Calculated properties

Crystal; System; Method; Remark; Areal density of contacts from the film's O to the electrode's Ru [per nm²]; Shortest length of contacts from the film's O to the electrode's Ru [Å]; Mean length of contacts from the film's O to the electrode's Ru [Å]; Areal density of contacts from the film's Zr to the electrode's Ru [per nm²]; Shortest length of contacts from the film's Zr to the electrode's Ru [Å]; Mean length of contacts from the film's Zr to the electrode's Ru [Å]
short-circuited Ru(0001)/ZrO2(111)/Ru(0001) capacitor with a polar Pca2_1 film; 6 cation planes thick, hcp Ru strained to fit the film, abrupt single-domain model, polarization counted from cubic fluorite, with 1/2 O removed and 1/2 N added for each outermost cation at its top interface, polarized toward the top interface, at the interface that the polarization points away from; r²SCAN+rVV10; not checked against measurements; 10.9; 1.98; 2.18; 32.8; 2.92; 3.42